Simulation summary

tetragonal CeKSe₄(100) slab (P4/nbm), 6.3 Å slab by PBEsol+SOC → total magnetic moment per atom 0.2 μB per atom
tetragonal NiPd₃PtFe₅ (P4mm) by r2SCAN+rVV10 → total magnetic moment per atom 1.8 μB per atom
hexagonal Mn₅HfO₆ (P-6) by r2SCAN+rVV10 (remark: not the ground state) → total magnetic moment per atom 1.9 μB per atom
tetragonal IrRb₂ClBr₅ (I4mm) by DFT (PBEsol) → total magnetic moment per atom 0.1 μB per atom
tetragonal AlAu₂Ti(110) slab (P4/mmm), 4.3 Å slab by DFT (LDA) → total magnetic moment per atom 0.3 μB per atom
orthorhombic PtPu(001) slab (Cmcm), 4.2 Å slab by DFT (LDA) → total magnetic moment per atom 2.7 μB per atom
hexagonal SnMn(10-11) slab (P6/mmm), 10.6 Å slab by optB86b-vdW → total magnetic moment per atom 1.3 μB per atom
tetragonal Co₂RhFe(100) slab (I-4m2), 3.6 Å slab by DFT (r2SCAN) → total magnetic moment per atom 2.1 μB per atom
gamma-MnO2 (C2/m) by DFT (LDA) (remark: not the ground state) → total magnetic moment per atom 1.0 μB per atom
tetragonal Au₅Ti₃(110) slab (P4/mmm), 12.0 Å slab by GAM → total magnetic moment per atom 0.3 μB per atom
monoclinic NiPtFe(001) slab (C2), 10.6 Å slab by vdW-DF-cx → total magnetic moment per atom 1.3 μB per atom
MnNi2Al3 (P4/mmm), (110) surface, 7.9 Å film by optPBE-vdW → total magnetic moment per atom 0.4 μB per atom